When Al₄Fe₃Mn₂ in P-3m1, No. 164 (at 4 GPa) is calculated with PBEsol+SOC, the DOS near E_F (about ±0.2 eV) is 0.860 states/eV per atom, the largest local magnetic moment (spin contribution) is 1.631 μ_B and the maximum absolute site-resolved orbital moment m_orb is 0.042 μ_B.

We ran PBEsol on AgBa₄CuO₈Sb₂ in I4/mmm, No. 139 and found that its calculated VBM–CBM gap is 0.0 eV.

When CdLi₂S₂Se₂Si in Fmm2, No. 42 is calculated with DD-RSH-CAM, the photon energy at which the absorption coefficient reaches 10 μm⁻¹ is 4.579 eV, the R(589 nm) is 14.20 %, the RI at 589 nm is 2.209, the 589 nm extinction coefficient is 0.000, the RI at 193 nm is 2.720 and the 193 nm extinction coefficient is 1.052.

We ran OFR2 on InIrRhTi in I-4m2, No. 119 and found that its DOS near E_F (about ±0.2 eV) is 0.300 states/eV per atom and its average electron speed at the Fermi level is 6.243 10⁵ m/s.

When AlCa₅Pb₄ in P4/mmm, No. 123 is calculated with PET-OMAD-S (machine-learned potential), the bulk modulus B is 34 GPa.

When AlCu₂Nb in Fm-3m, No. 225 is calculated with PET-OMat-S (machine-learned potential), the isotropic shear modulus μ (Hill approximation) is 34.45 GPa, the E_VRH is 95.90 GPa, the C11 is 163.1 GPa, the C12 is 139.8 GPa, the C44 is 68.28 GPa and the Poisson's ratio (Voigt–Reuss–Hill average) is 0.392.

We ran r²SCAN on SeSiSn in P4/nmm, No. 129 (remark: without LO-TO splitting) and found that its top zone-centre optical mode is 219 cm^-1.

When BeS₄Zn₃ in P-43m, No. 215 is calculated with PBEsol, the bulk modulus B is 83 GPa.

When Sr3TiSnO7 in I4mm is calculated with r²SCAN, the average volume per atom is 14 Å³ per atom.

When BaZn2As2 in P-3m1 is calculated with PET-OMAD-S (machine-learned potential), the C44 is 24.41 GPa, the Poisson's ratio (Voigt–Reuss–Hill average) is 0.258, the longitudinal acoustic velocity (polycrystalline average) is 3.945 km s⁻¹, the transverse wave speed c_T in a polycrystalline solid is 2.253 km s⁻¹ and the Debye temperature Θ_D from the average sound velocity is 260.2 K.

When Fe₅Ir in Amm2, No. 38 is calculated with SOGGA11 (remark: doubtful: the cell isn't fully relaxed), the DOS near E_F (about ±0.2 eV) is 1.423 states/eV per atom and the largest local magnetic moment (spin contribution) is 0.126 μ_B.

We ran PBEsol on CuNbRu₂ in P4/mmm, No. 123 and found that its ΔH_f is -0.1 eV/atom.

When Mg6Si2NF in Fm-3m is calculated with HSE06, the average volume per atom is 15 Å³ per atom.

We ran rSCAN on Al2Si2O7 in Fd-3m and found that its average volume per atom is 8 Å³ per atom.

When Co₆FeGa₃ in P2₁/m, No. 11 is calculated with r²SCAN, the average volume per atom is 12 Å³ per atom.

When Al₃Ni₂Ru in P-3m1, No. 164 is calculated with HSE06, the minimum optical phonon frequency ω_min at the Γ point (imaginary modes negative) is 152.3 cm^-1.

We ran PBEsol on CaPb₂SrTe₄ in Cmmm, No. 65 and found that its average volume per atom is 34 Å³ per atom.

We ran N12 on YScMg6 in P4/mmm and found that its DOS near E_F (about ±0.2 eV) is 0.930 states/eV per atom.

When Hf₂ReS₃Se₃ in Cm, No. 8 (+0.5% biaxial strain in the (001) plane) is calculated with HSE06+D3(BJ), the calculated VBM–CBM gap is 0.0 eV.

When Co₂Fe₃Mn₃Ni₄ in P2/m, No. 10 is calculated with PBEsol, the average of the 12 shortest interatomic distances from the Co site is 2.561 Å.

We ran r²SCAN on CaFeSn₂ in Cmcm, No. 63 and found that its ΔH_f is -0.2 eV/atom.

We ran EAM (force field) on iron palladium (FePd) in Pmma, No. 51 and found that its minimum optical phonon frequency ω_min at the Γ point (imaginary modes negative) is 92.82 cm^-1.

When C₁₄H₆Mn₂O₆ in P-1, No. 2 (at 1.5 GPa) is calculated with r2SCAN+rVV10, the calculated direct gap E_g,dir is 2.731 eV.

When Fe12Mn3Ni in Pm-3m is calculated with PBEsol (remark: without LO-TO splitting), the top zone-centre optical mode is 330 cm^-1.